Crystal	Case	Functional	Remark	Result
Ge(111), with one H on each top Ge atom	etch step (*Ge)GeH2Cl + HF(g) + H2O(g) → *GeH + GeH2ClF(g) + H2O(g) (HF breaking the last Ge-Ge back bond, with H2O as the proton's relay), 1.25 nm² cell	RPBE//r2SCAN+rVV10	not checked against measurements	co-adsorption energy of both molecules before reaction (negative if bound) -0.38 eV; reaction energy (from the separated reactants to the separated products) -0.20 eV; reaction energy (from the separated reactants to the adsorbed products, before desorption) -0.06 eV; desorption energy of both gaseous products -0.14 eV
amorphous SiO2 surface with OSiMe3 and OH coverages of 2.1 and 2.1 nm⁻², respectively	etch step (*O)3Si(OH) + HF(g) + NH3(g) → (*O)3SiF + H2O(g) + NH3(g) (HF replacing OH, with NH3 as the proton's relay), initial d(Si-O) = 1.60, 1.61, 1.62, 1.65 Å at the reacting Si, 1.62 Å bond broken, cell area 1.45 nm²	HSE06-D3(BJ)//r2SCAN+rVV10 with a CCSD(T) cluster correction	not checked against measurements; a proton is already shared or passed in the adsorbed state; one patch of a glass that a learned potential made; one site of one small amorphous model	co-adsorption energy of both molecules before reaction (negative if bound) -1.21 eV
beta-Si3N4 (0001) surface, 6.0 NH2/nm² + 6.0 NH/nm²	reaction N-AlCl2* + NH3 + NH3 → N-AlCl(NH2)* + NH3·HCl (co-reactant's ligand exchange; following N-H* + AlCl3 → N-AlCl2* + HCl; the grafted Al is bonded to one N and two NH2 of the surface), 1.50 nm² slab cell	HSE06-D3(BJ)//r2SCAN+rVV10	not checked against measurements	co-adsorption energy of both molecules before reaction (negative if bound) -0.84 eV
(2×1)-reconstructed Si0.5Ge0.5(100) surface with each dimer atom terminated by one hydrogen atom	etch step (*Ge)(*Si)(*SiH)Ge(OH) + H2O(g) + H2O(g) → (*Ge)(*Si)Ge(OH)2 + *SiH2 + H2O(g) (H2O breaking the Ge-Si dimer bond, with a second H2O as the proton's relay), at the Ge initially bonded to O (1.81 Å), Si (2.40 Å), Si (2.48 Å) and Ge (2.45 Å), breaking its 2.48 Å bond, 1.22 nm² cell	rev-vdW-DF2//r2SCAN+rVV10	not checked against measurements; one random arrangement of the alloy	co-adsorption energy of both molecules before reaction (negative if bound) -0.91 eV; reaction energy (from the separated reactants to the separated products) -0.31 eV; reaction energy (from the separated reactants to the adsorbed products, before desorption) -0.68 eV; desorption energy of the gaseous product 0.36 eV